Simulation summary

Q: What does DFT (r2SCAN) give for TaSeS [P6₃/mmc]?
A: The enthalpy of formation is -1.0 eV per atom.